First-principles data

Ni-Cu-Ga compound NiCu3Ga2 (P-3m1) by DFT-r2SCAN (remark: without LO-TO splitting) -> highest phonon wavenumber at q = 0 (without LO–TO splitting) 268 cm-1